[r2SCAN meta-GGA] Nb3TiLaSr3O12 (40-41) in R-3m, #166: surface formation energy = 1.4 J/m2
[r2SCAN meta-GGA] InPb2TlSe4 in Cmmm, #65: ρ_calc = 7.65 g/cm³, decomposition energy (negative if stable) = 31 meV/atom, energy of cohesion = 3.17 eV atom⁻¹
[r2SCAN, for the best-conducting or the mean polarisation] Ti3CaN4 in R-3m, #166: lowest plasmon energy (best-conducting or mean polarization) = 1.86 eV
[r2SCAN+U] MoRh2O6 in P4_2/mnm, #136: net magnetic moment μ = 0.0 μB/atom